CH<sub>4</sub> adsorbed on the Rh(111) surface precovered with 4.0 × 10^14 CHC/cm², supercell area of 1.01 nm² | r²SCAN+rVV10//rev-vdW-DF2 (remark: the same calculation in rev-vdW-DF2 missed its lab check on clean surfaces; the surface itself rearranges; the slab's lower magnetic state isn't used) | adsorption energy (negative values indicate binding): -0.27 eV | change in adsorption energy relative to the clean surface (positive = weaker binding): -0.06 eV
MoOCl<sub>4</sub> on an amorphous Al<sub>2</sub>O<sub>3</sub> film surface with [OH] = 7.2 nm⁻², intact molecule, surface coverage 0.90 nm^-2 | r²SCAN+rVV10 (remark: not checked against measurements; one small patch, and a learned potential made the glass; the surface is metastable, as it has a lower form) | E<sub>ads</sub> (negative for stable adsorption): -1.60 eV
AlCl3 adsorbed on α-cristobalite SiO2(101) with 4.9 Si-H per nm², coverage 0.61 per nm², intact | rev-vdW-DF2//r²SCAN+rVV10 (remark: not checked against measurements; counts from the monomer, though the vapour can be largely dimers) | E<sub>ads</sub> (negative for stable adsorption): -0.82 eV
SiH<sub>3</sub>Cl on a Si(100)-(2×1) slab whose dimers each hold one OH and one H, with all OH on the same side of the row, intact molecule, surface coverage 0.85 nm^-2 | HSE06-D3//r²SCAN+rVV10 (remark: not checked against measurements) | E<sub>ads</sub> (negative for stable adsorption): -0.49 eV
WF<sub>6</sub>(ads) on clean Mo(110), intact molecule, surface coverage 0.89 nm^-2 | rev-vdW-DF2 (remark: the same calculation in r2SCAN+rVV10 missed its lab check; partly dissociated, with a bond stretched by over 18%; at best metastable, as a reacted form is lower in r2SCAN+rVV10) | E<sub>ads</sub> (negative for stable adsorption): -2.24 eV
AlEt3 adsorbed on Si0.5Ge0.5(100), with OH on each dimer's Si and H on its Ge, on alternate sides of the row, intact molecule, surface coverage 0.82 nm^-2 | RPBE-D3//r²SCAN+rVV10 (remark: not checked against measurements; one random arrangement of the alloy; counts from the monomer, though the vapour can be largely dimers; at best metastable, as a reacted form is lower in r2SCAN+rVV10) | E<sub>ads</sub> (negative for stable adsorption): -1.28 eV
H<sub>2</sub> adsorbed on Si-terminated PtSi(011) (axes b < a < c) | optB88-vdW//rev-vdW-DF2 (remark: the same calculation in rev-vdW-DF2 missed its lab check) | adsorption energy (negative values indicate binding): -0.07 eV
CO2 adsorbed on amorphous HfO2 with 6.7 OH per nm², coverage 0.84 per nm², intact | r²SCAN+rVV10 (remark: not checked against measurements; one small patch, and a learned potential made the glass; at best metastable, as a reacted form is lower in r2SCAN+rVV10) | E<sub>ads</sub> (negative for stable adsorption): -0.49 eV
SiCl<sub>3</sub>F on the Mo/Si-terminated (110) surface of tetragonal MoSi<sub>2</sub> | r²SCAN+rVV10//rev-vdW-DF2 (remark: the same calculation in rev-vdW-DF2 missed its lab check) | adsorption energy (negative values indicate binding): -1.64 eV | formation energy relative to HF(g), SiH<sub>4</sub>(g), HCl(g) and H<sub>2</sub>(g): -5.50 eV
GaCl3 adsorbed on amorphous InGaZnO4 with 6.9 OH per nm², coverage 0.86 per nm², intact | RPBE-D3//r²SCAN+rVV10 (remark: not checked against measurements; one small patch, and a learned potential made the glass; counts from the monomer, though the vapour can be largely dimers; the surface is metastable, as it has a lower form; at best metastable, as a reacted form is lower in r2SCAN+rVV10) | E<sub>ads</sub> (negative for stable adsorption): -1.69 eV
EtOH adsorbed on bare monoclinic ZrO2(-111), intact molecule, surface coverage 0.75 nm^-2 | rev-vdW-DF2//r²SCAN+rVV10 | E<sub>ads</sub> (negative for stable adsorption): -1.34 eV
EtI adsorbed on bare θ-TaN(0001), ending in Ta, intact molecule, surface coverage 1.12 nm^-2 | rev-vdW-DF2 (remark: the same calculation in r2SCAN+rVV10 missed its lab check; the surface is metastable, as it has a lower form; at best metastable, as a reacted form is lower in r2SCAN+rVV10) | E<sub>ads</sub> (negative for stable adsorption): -1.74 eV
XeF2 adsorbed on a free monolayer of MoS2, with one top S in 16 missing, coverage 0.72 per nm², intact | HSE06-D3//r²SCAN+rVV10 (remark: not checked against measurements; at best metastable, as a reacted form is lower in r2SCAN+rVV10) | E<sub>ads</sub> (negative for stable adsorption): -0.44 eV
N<sub>2</sub>H<sub>4</sub>(ads) on bare β-phase Ga<sub>2</sub>O<sub>3</sub>(010), intact molecule, surface coverage 0.73 nm^-2 | rev-vdW-DF2//r²SCAN+rVV10 (remark: the surface is metastable, as it has a lower form) | E<sub>ads</sub> (negative for stable adsorption): -2.94 eV
CO on NH-covered TiN(111) (θ = 1 ML NH, next-layer N sites), intact molecule, surface coverage 1.08 nm^-2 | rev-vdW-DF2 (remark: not checked against measurements; an idealized termination; a bond of the surface opens) | E<sub>ads</sub> (negative for stable adsorption): -0.68 eV
Ru(acac)2(CO)2 adsorbed on Ru(0001) precovered with 15.7 Si per nm², 1.59 nm² cell, acac: acetylacetonate | optB88-vdW//rev-vdW-DF2 (remark: the same calculation in rev-vdW-DF2 missed its lab check on clean surfaces; the search may have missed a lower arrangement of the layer) | adsorption energy (negative values indicate binding): -1.10 eV
Al/Rh-terminated RhAl(110) with adsorbed CH<sub>2</sub>CCH<sub>2</sub> | rev-vdW-DF2 (remark: this method missed its lab check) | adsorption energy (negative values indicate binding): -1.63 eV | ΔE<sub>f</sub> [CH<sub>4</sub>(g)/H<sub>2</sub>(g) reference]: 3.08 eV
Al(C<sub>2</sub>H<sub>5</sub>)I<sub>2</sub> on Al-terminated Al<sub>3</sub>Ti(110) | rev-vdW-DF2 (remark: this method missed its lab check) | adsorption energy (negative values indicate binding): -2.07 eV | reaction energy to form it from solid aluminum and gaseous CH<sub>4</sub>, HI and H<sub>2</sub>: -2.61 eV
Al/Sc-terminated Al<sub>3</sub>Sc(111) with adsorbed ScCl<sub>3</sub> | RPBE//rev-vdW-DF2 (remark: the same calculation in rev-vdW-DF2 missed its lab check) | adsorption energy (negative values indicate binding): -1.82 eV | formation energy relative to Sc(s), HCl(g) and H<sub>2</sub>(g): -6.21 eV
bare Re(0001) with adsorbed AlMe2Cl, intact molecule, surface coverage 0.95 nm^-2 | vdW-DF2 (remark: the same calculation in r2SCAN+rVV10 missed its lab check; counts from the monomer, though the vapour can be largely dimers; at best metastable, as a reacted form is lower in r2SCAN+rVV10) | E<sub>ads</sub> (negative for stable adsorption): -0.99 eV
Al[CH<sub>3</sub>CH(CH<sub>2</sub>)CH<sub>3</sub>]3 adsorbate on NiAl(110) with mixed Al/Ni termination | rev-vdW-DF2 (remark: this method missed its lab check; some starts fell apart, so it may be short-lived) | adsorption energy (negative values indicate binding): -1.25 eV | formation energy relative to Al(s), CH<sub>4</sub>(g) and H<sub>2</sub>(g): 6.55 eV
EtOH adsorbed on bare rutile TiO2(110), coverage 0.87 per nm², intact | r²SCAN+rVV10 (remark: depends on the slab's thickness) | E<sub>ads</sub> (negative for stable adsorption): -1.47 eV